{"formula": "Ga2Zn10Ca", "sg": "Fmmm, #69", "xc": "DFT-r2SCAN", "electronic density of states at the Fermi level N(EF) [per eV per atom]": 0.22}
{"formula": "Zn4Ni2Sc3", "sg": "C2/m, #12", "xc": "DFT-r2SCAN", "electronic density of states at the Fermi level N(EF) [per eV per atom]": 0.57}
{"formula": "Sn3ZnAu4Sr2", "sg": "P-4m2, #115", "xc": "DFT-r2SCAN", "electronic density of states at the Fermi level N(EF) [per eV per atom]": 0.40}
{"formula": "FeCoSr2O6", "sg": "I4/mmm, #139", "xc": "r2SCAN+U", "electronic density of states at the Fermi level N(EF) [per eV per atom]": 0.12}